Simulation summary

- anion fragmentation (Se(CF3)Cl⁻ → SeCl + CF3⁻, gas phase): ωB97M-V//ωB97X-D3(BJ) (remark: not checked against measurements) D(0 K) 2.77 eV